- tantalum aluminum carbide Ta3AlC (space group Cmcm), (131) facet: r2SCAN meta-GGA γ_surf 2.75 J/m²
- ordered LiIn0.5Al0.5Te2(10-1) surface (space group C2): r²SCAN+rVV10 γ_surf 0.47 J/m²